First-principles data

formula, symmetry, system, functional, mean in-plane normal stress in the tension-positive convention [GPa]
tetragonal ordered Mo₀.₅W₀.₅O₃, P4mm, (110) in-plane biaxial strain of +1.2%, CHGNet 0.3.0 (machine-learned potential), 3.847